Within PBEsol+DMFT, monoclinic MoCrLa2O8 (No. 5) (+1% uniaxial strain parallel to [001]) is found to have a maximum dynamically screened moment of a d shell in the paramagnetic state of 1.843 μB and a max. instantaneous d moment of 2.239 μB.